Simulation summary

Formula & System & Theory & Remark & Result \\
\hline
a-GaZnO (Ga:Zn = 5:1) & H atom (neighbours Ga at 1.55 Å (which has 3 O), Ga at 2.13 Å (3 O); nearest O at 2.69 and 2.76 Å) at an O vacancy holding one H (charge -1; as H on metal; the missing O was bonded to 3 Ga; nearest metals Ga at 1.6 Å, Ga at 2.1 Å, Ga at 2.2 Å, Zn at 3.2 Å and Ga at 3.6 Å) & DFT (r2SCAN) & such values missed their lab check, which had only other elements; a learned potential made the glass; metals trap two of the electrons & ²H quadrupole coupling constant C_Q 0.084 MHz; quadrupole asymmetry parameter η 0.10 \\
HfO$_2$($\bar{1}$11) (monoclinic, fluorinated surface, 18.3 F/nm²) & reaction Hf(SCH3)4* → Hf vacancy + Hf(SCH3)4(g) at a top Hf atom (originally bonded to 6 F; already out on the surface, 6.3 Å from its lattice site), on a reconstructed surface, cell area 1.31 nm² & ωB97M-V//r2SCAN+rVV10 & not checked against measurements; includes a rearrangement of the surface; the surface has many rebuilt forms, and lower ones may exist; the surface is metastable, as it has a lower form & energy cost of releasing the etch product from the surface into the gas phase 3.85 eV \\